First-principles data

## NaZnHCl2 (space group Pmmm)
PET-OMat-S (machine-learned potential) results
formation energy from the elements: -1.0 eV per atom

## AuGaSe2 (space group P3m1)
PBE results
formation energy from the elements: -0.2 eV per atom